DFT results

monoclinic Al2CoPt2MnTi2 in #5; DFT (PBEsol) (remark: not the ground state); formation enthalpy -0.75 eV per atom
trigonal calcium yttrium telluride Ca2YTe3 in #164; DFT (PBEsol); formation enthalpy -1.56 eV per atom
tetragonal Ca2PH in #129; DFT (r2SCAN); formation enthalpy -1.06 eV per atom
monoclinic nickel germanide Ni2Ge3 in #15; DFT (PBEsol); formation enthalpy -0.22 eV per atom
orthorhombic Nb4Ir3Rh intermetallic in #47; SCAN+rVV10 (remark: doubtful: it includes the strain energy of another functional's geometry); formation enthalpy -0.64 eV per atom
rhombohedral calcium silver germanide Ca4Ag3Ge in #166; vdW-DF (remark: doubtful: it includes the strain energy of another functional's geometry); formation enthalpy -0.49 eV per atom
tetragonal TaPd8 intermetallic in #139; SCAN (remark: doubtful: it includes the strain energy of another functional's geometry); formation enthalpy -0.34 eV per atom
tetragonal iron ruthenium silicide FeRu5Si4 in #123; PET-OMat-S (machine-learned potential) (remark: not the ground state); formation enthalpy -0.49 eV per atom